formula & symmetry & case & functional & remark & result \\
\hline
AlN(10-10) surface without adsorbates & - & reaction N2H4(g) → NH2* + NH2* (dissociative adsorption; NH2 goes to the Al atom and NH2 to the N atom) at two bonded surface atoms (bare Al and bare N), surface supercell of 1.23 nm² & r2SCAN+rVV10 & not checked against measurements; one fragment hasn't reached its own site; other bonds change too & reaction energy (from the separated reactants to the product) -2.63 eV \\
H-occupied O vacancy in amorphous Sn-Zn oxide with Sn:Zn = 1:1 & - & defect charge state +1, H environment: 3 bonded Sn (2.02, 2.14, 2.25 Å), nearest O (2.60 Å) & r²SCAN & a learned potential made the glass; this method's wavenumbers just missed their lab check & highest harmonic wavenumber of H 1123 cm-1; Bader charge of H -0.51 e \\
low-cristobalite SiO2(101) (single-silanol coverage: 4.9 nm⁻²) & - & band of the O-H stretch of weakly hydrogen-bonded OH bonded to Si (the higher in wavenumber of 2 such; 2 modes per cell) at the reacting site before the step O-H* + Ru(EtCp)(dmpd) → O-Ru(EtCp)* + Hdmpd (dmpd = 2,4-dimethylpentadienyl), simulation cell of 1.6 nm² & GGA-PBEsol & such values missed their lab check in r2SCAN+rVV10 & harmonic wavenumber (intensity-weighted mean) 3588 cm-1 \\
amorphous 1:1:2 indium-gallium-zinc oxide & - & In atom (bonded to 4 O at 2.06 to 2.16 Å), quenched structure 8, no defects & LAK on r2SCAN geometries & such values missed their lab check, which had only other elements; a learned potential made the glass & quadrupole coupling C_Q of ¹¹⁵In -248 MHz \\
[Ni(C3H4N2)2(H2O)4]²⁺(aq) + C3H4N2(aq) ⇌ [Ni(C3H4N2)3(H2O)3]²⁺(aq) + H2O & - & ligand, in any protonation state: imidazole & r2SCAN-D4/SMD//B3LYP-D4 with no outer waters & the same calculation in ωB97M-V/SMD missed its lab check; the method's mean absolute error on like measurements is 10.1 log units & log10 of the binding constant at 25 °C 1.9 \\
bare Cu(100) & - & Si atom (bonded to 3 C and Cl) of intact adsorbed SiMe3Cl, coverage 0.99 per nm² & r2SCAN ΔSCF on r2SCAN+rVV10 geometries & not checked against measurements; the hole is probably overscreened in this small cell & core-level Si 2p3/2 binding-energy shift (relative to Si bonded to 3 C and Cl in gaseous SiMe3Cl, after adding the adsorbate-free surface's work function) -0.69 eV; final-state (screening) part of the Si 2p3/2 shift (relative to Si bonded to 3 C and Cl in gaseous SiMe3Cl, after adding the adsorbate-free surface's work function) -1.76 eV \\
In-Ga-O in the amorphous phase (In:Ga at. ratio 2:1) & - & In atom (bonded to 5 O; 3.01 Å from the defect) at interstitial H (charge +1; as a hydroxyl; nearest metals In at 2.5 Å, In at 2.6 Å, In at 2.8 Å, Ga at 2.9 Å and In at 3.0 Å) & r²SCAN & not checked against measurements; a learned potential made the glass; includes a lasting rearrangement of the glass; without the cell's charged background, about 0.2 eV higher per unit of positive charge; with the core hole its sign may differ & initial-state In 1s binding-energy shift (relative to its element's mean in the defect-free film) -0.27 eV; initial-state In 1s binding-energy shift (relative to the same atom without the defect) -0.11 eV \\
reaction IrCp(CO)2(g) + 29/2 O3(g) → Ir(s) + 7 CO2(g) + 29/2 O2(g) + 5/2 H2O(g) & - & - & optB88-vdW//rev-vdW-DF2 & this method missed its lab check, putting depositions too far uphill & electronic reaction energy -51.38 eV; reaction free energy with each gas at 1 bar (200 °C) -56.71 eV; reaction free energy with each gas at 1 bar (300 °C) -57.89 eV; reaction free energy with each gas at 1 bar (400 °C) -59.04 eV \\
SiBrN(CH3)2 on the Si-terminated (021) facet of TiSi2 in the C49 structure (axis convention a < c < b) & - & - & RPBE//rev-vdW-DF2 & the same calculation in rev-vdW-DF2 missed its lab check & formation energy (against CH4(g), NH3(g), SiH4(g), HBr(g) and H2(g)) 1.08 eV \\
OH-terminated amorphous Al2O3 (7.2 OH nm⁻²) & - & band of the bend of OH bonded to two Al (the highest in wavenumber of 3 such; 2 modes per cell) at the reacting site before the step O-H* + HfCl4 → O-HfCl3* + HCl, simulation cell of 1.1 nm² & GGA-PBEsol & such values missed their lab check in r2SCAN+rVV10; one small patch, and a learned potential made the glass; other bonds also changed, which the equation doesn't show & harmonic wavenumber (intensity-weighted mean) 1060 cm-1 \\
Ta adatom on freestanding pristine 1H-MoS2 monolayer, biaxially stretched by 4% & - & at its adsorption site & r2SCAN+rVV10 & this method missed its lab check & distance from the sheet's mid-plane 2.43 Å \\
β-Si3N4(0001) surface with 6.0 NH2 and 6.0 NH groups per nm² & - & Fe atom (in C4FeO4; bonded to 4 C, and to N of the surface) of the adsorbed product of the step Fe(CO)5 → Fe(CO)4* + CO, 0.67 nm⁻² coverage & r2SCAN ΔSCF on r2SCAN+rVV10 geometries & not checked against measurements; the product may have lower forms; less sure, as electrons probably drifted into a level that the hole pulls down; less sure for a transition metal in a compound & core-level Fe 2p3/2 binding-energy shift (relative to Fe bonded to 5 C in gaseous Fe(CO)5) -3.06 eV; final-state (screening) part of the Fe 2p3/2 shift (relative to Fe bonded to 5 C in gaseous Fe(CO)5) -1.02 eV \\
ZrHfO4 & Pc & rhodium atom occupying a hafnium lattice site, polar orthorhombic phase, Hf and Zr in alternate (001) planes, charge 0, spin 1/2, about C1 symmetry, nucleus: Zr with 7 O at 2.06 to 2.29 Å, 3.62 Å from the atom with the most spin & HSE & hardly checked against measurements for such a metal; the isotropic part is numerically unsure by about 3 MHz; the isotropic part lacks core polarization & principal ⁹¹Zr hyperfine value (smallest in size) -10.3 MHz; principal ⁹¹Zr hyperfine value (middle in size) -10.4 MHz; principal ⁹¹Zr hyperfine value (largest in size) -17.6 MHz \\
the reaction cyclo[C(CH2CH3)CH2CH2CH2CH]* → cyclo[C(CH2CH3)CH2CH2CHCH]* + H* on Al-terminated NiAl(100) & - & - & r2SCAN+rVV10//rev-vdW-DF2 & the same calculation in rev-vdW-DF2 missed its lab check & activation barrier from the adsorbed reactant 0.88 eV; energy of the transition state relative to the gas-phase reactant -0.91 eV \\
In-Zn-O in the amorphous phase (In:Zn at. ratio 1:3) & - & O atom (bonded to 4 Zn at 1.99 to 2.17 Å), quenched structure 5, no defects & LAK on r2SCAN geometries & such values missed their lab check; a learned potential made the glass & quadrupole coupling C_Q of ¹⁷O -2.67 MHz \\
bixbyite In2O3 & - & aluminum atom occupying an indium lattice site paired with a molybdenum atom occupying an indium lattice site, most stable geometry for each charge state & r²SCAN & not checked against measurements & relaxation volume (charge +2, Fermi level at the valence band top) -11.8 Å³; relaxation volume (charge +2, Fermi level at the conduction band bottom) -1.0 Å³ \\
polar orthorhombic HfO2 & Pca21 & strontium atom occupying a hafnium lattice site paired with hydrogen at an interstitial site, charge -1, C1 symmetry, local vibrational mode: the 2nd highest of 3, a bend or wag of H across its bond to O & HSE06 at r2SCAN's lattice & the structure may be metastable in r2SCAN & harmonic wavenumber 982 cm-1 \\
the aqueous cleavage of the Si-H bond of Si(SiH3)2(OH)-H (a cluster model of silicon) by water (helped by NH3) & - & 3 further explicit waters, etchant at 1 mol/L, associative path & r2SCAN-D4/SMD//B3LYP-D4 & this method missed its lab check; no saddle was found, so a constrained structure stands in for it & Gibbs energy of the second transition state relative to the separated reactants (Si-H breaks, 25 °C) 58.7 kJ/mol \\
zinc-blende GaSb & F-43m & vanadium atom occupying a gallium lattice site, overall spin moment 2 μB when the defect charge is 0, 3 μB when it is -1 & r2SCAN + one-dimensional multiphonon theory with HSE06 coupling & one charge would lose its carrier to a band; from an extrapolated curve; other routes probably dominate; such values missed their lab check badly, and real capture can be far faster & direct multiphonon capture cross-section at 300 K (hole capture at charge -1) 3.7e-19 cm² \\
lead-doped Si3Ge (P-4m2) containing 7.5×10²⁰ cm⁻³ of substitutional Pb_Si (2.08% of that sublattice) & - & ordered (non-random) alloy, ordered array of neutral dopants, site adjacent to 2 Si and 2 Ge atoms, undoped-host r2SCAN cell, site point group C2v, SOC off & LAK on r2SCAN geometries & not checked against measurements; another form is close in energy, and other methods may prefer it & band velocity relative to the undoped band's (corrected for the array's band folding, conduction band, at the level that one electron per dopant would reach) 0.99; spectral weight kept by the unfolded band (conduction band, at the level that one electron per dopant would reach) 97 %; share of the band on Pb (conduction band, at the level that one electron per dopant would reach) 2.5 %; share of the band on the replaced atom before doping (conduction band, at the level that one electron per dopant would reach) 1.5 % \\
zinc-blende SiGe & - & cobalt atom occupying a silicon lattice site, an ordered alloy, charge 0, spin 1/2, about C3v symmetry, nucleus: Ge with 1 Co at 2.35 Å and 3 Si at 2.40 Å, 2.35 Å from the atom with the most spin & HSE & may be spin-contaminated; the isotropic part lacks core polarization & principal ⁷³Ge hyperfine value (smallest in size) -26.7 MHz; principal ⁷³Ge hyperfine value (middle in size) -26.7 MHz; principal ⁷³Ge hyperfine value (largest in size) -32.2 MHz \\
Cl-terminated Si(111) (one Cl per top-layer Si atom) & - & F atom (bonded to Si of the surface; F-surface Si 1.64 Å) of reacted F2 (split into 2 × F (on Si)), 0.87 nm⁻² coverage & r2SCAN ΔSCF on r2SCAN+rVV10 geometries & not checked against measurements; other products may be lower & core-level F 1s binding-energy shift (relative to F bonded to F in gaseous F2) -5.15 eV; initial-state part of the F 1s shift (relative to F bonded to F in gaseous F2) -1.47 eV; final-state (screening) part of the F 1s shift (relative to F bonded to F in gaseous F2) -3.68 eV \\
equilibrium [Mn(C2H3O2)(H2O)4]⁺ + H2O ⇌ [Mn(C2H3O2)(OH)(H2O)4] + H⁺ in aqueous solution & - & ligand, in any protonation state: acetate & PBE0-D3(BJ)/SMD//B3LYP-D4 with no outer waters and a literature proton hydration energy & the same calculation in ωB97M-V/SMD missed its lab check; the method's mean absolute error on like measurements is 4.1 log units & pKa at 25 °C 14.3 \\
RuCp2 on bare Ru(10-10) & - & coverage 1.09 per nm², reacted: split into RuC10H9 (on Ru) and H (on Ru), 4 Ru-C and 1 C-H bonds opened & rev-vdW-DF2 & the same calculation in r2SCAN+rVV10 missed its lab check; other products may be lower & reactive adsorption energy from the gas (negative if exothermic) -3.97 eV \\
antiferrodistortive TiSrO3 & - & technetium atom occupying a titanium lattice site, charge +1, spin 1, about C1 symmetry, nucleus: Tc with 6 O at 1.89 to 2.01 Å, part of the defect and with the most spin & HSE & some of the distortion may be the host's own & net spin on the atom (in its Voronoi cell) 1.454 electrons; net s spin on the atom (in its PAW sphere) 0.006 electrons; net p spin on the atom (in its PAW sphere) 0.004 electrons; net d spin on the atom (in its PAW sphere) 1.421 electrons; net f spin on the atom (in its PAW sphere) 0.001 electrons \\
gas-phase ion-pair formation e⁻ + Zr(OMe)3(OSiMe3) → Zr(OMe)2(OSiMe3)⁺ (rearranged) + OCH3⁻ + e⁻ & - & - & r2SCAN-D4//ωB97X-D3(BJ) & not checked against measurements & thermochemical threshold energy at 0 K 8.90 eV \\
otherwise H-terminated Ge(001)-(2×1) & - & reaction I* + H* → HI(g) (recombinative desorption) at neighbouring atoms of two dimers in one row (Ge-I and Ge-H), surface supercell of 2.56 nm² & HSE06-D3(BJ)//r2SCAN+rVV10 & not checked against measurements & reaction energy (to the separated products) 2.78 eV \\
amorphous In-Ga-Zn oxide (In:Ga:Zn = 2:1:1) & - & O vacancy with one H 2.0 Å away (charge 0; as H on metal; the missing O was bonded to 1 In, 1 Ga and 1 Zn; the metals nearest to the vacant site are Ga at 1.7 Å, In at 2.3 Å, Zn at 2.6 Å, Zn at 2.9 Å and Ga at 3.4 Å) & r²SCAN & not checked against measurements; a learned potential made the glass; this form is never the stable one in HSE06 & standard deviation of the whole ESR pattern from In, Ga and H hyperfine splittings 102.7 mT; standard deviation of the whole ESR pattern from In, Ga and H hyperfine splittings (without the nucleus that adds most) 15.1 mT; participation ratio of the spin (as a share of a cell of about 170 atoms) 0.029 \\
W2C & P-31m & hafnium diffusion via vacancies, substitutional on the W site, paired with a W vacancy, chemical potentials limited by the elemental phases or spontaneous vacancy formation, competing compounds neglected & PBEsol on r2SCAN geometries & the same calculation in r2SCAN missed its lab check; diffusion in real samples may be far faster & activation energy of diffusion with equilibrium vacancies (W-rich) 4.97 eV; activation energy of diffusion with equilibrium vacancies (C-rich) 4.87 eV \\
reaction Ni(tmeda)Cl2(g) + 1/5 (CH3)3CNH2(g) → Ni(s) + 4/5 tmeda(g) + 7/10 C2H4(g) + 3/5 HCN(g) + 2 HCl(g) & - & tmeda: tetramethylethylenediamine & optB88-vdW//rev-vdW-DF2 & this method missed its lab check, putting depositions too far uphill & electronic reaction energy 2.65 eV; reaction free energy with each gas at 1 bar (200 °C) 0.01 eV; reaction free energy with each gas at 1 bar (300 °C) -0.45 eV; reaction free energy with each gas at 1 bar (400 °C) -0.92 eV \\
gaseous YCl3(NMe3) & - & name: trichloro(trimethylamine)yttrium & G0W0@ωB97X-D3(BJ)//ωB97X-D3(BJ) & not checked against measurements & binding energy of occupied level 7 (counted from the highest, with levels of like energy grouped) 14.7 eV; binding energy of occupied level 8 (counted from the highest, with levels of like energy grouped) 15.5 eV; binding energy of occupied level 9 (counted from the highest, with levels of like energy grouped) 17.4 eV; binding energy of occupied level 10 (counted from the highest, with levels of like energy grouped) 17.8 eV; binding energy of occupied level 11 (counted from the highest, with levels of like energy grouped) 21.3 eV; binding energy of occupied level 12 (counted from the highest, with levels of like energy grouped) 23.5 eV \\
aqueous cleavage of the Si-O bond of Si(OH)3-OSO2OH (a cluster model of SiO2 in sulfuric acid) by H2PO4⁻ & - & 3 additional explicit H₂O, etchant at 1 mol L⁻¹, associative reaction path & ωB97M-V/C-PCM//B3LYP-D4 & this method missed its lab check & Gibbs energy barrier at 25 °C (largest rise from the reactants or any minimum reached first) 33.0 kJ/mol; log10 of the Eyring rate per bond in s⁻¹ (25 °C, 1 mol/L of etchant) 7.0 \\